Calculated properties

According to r2SCAN+rVV10, the band of the rock of CH3 bonded to Si (the 3rd highest in wavenumber of 3 such; 2 modes per cell) at the reacting site after the step N-H* + SiMe3(NMe2) → N-SiMe3* + HNMe2 on Si(100)-(2×1):H,NH2 (one of each per dimer, NH2 at the same end of every dimer in a row) (computational cell 1.2 nm² in area) (remark: not checked against measurements; this method's intensities are noisy on Si and Ge, and weak ones by twofold or more; the product may have lower forms) has an out-of-plane IR intensity per cell of 0.2 km/mol. At the rev-vdW-DF2 level, the band of the antisymmetric Si-C stretch of CH3 bonded to Si (mixed with the skeletal bend at Si bonded to two C, Cl and O; rock of CH3 bonded to Si; one mode per cell) at the reacting site after the step O-H* + SiMe3Cl → O-SiMe2Cl* + CH4 on α-cristobalite SiO2(101) surface with 4.9 single silanol groups per nm² (computational cell 1.6 nm² in area) (remark: not checked against measurements; the product may have lower forms) shows an out-of-plane IR intensity per cell of 1.0 km/mol.